crystal  symmetry  functional  calculated bandgap [eV]
MoCr2Si6  No. 21  HSE06  1.0